Simulation summary

At the GGA-PBEsol level, LuTaO4 (P-4m2) shows an enthalpy of formation of -3.15 eV/atom.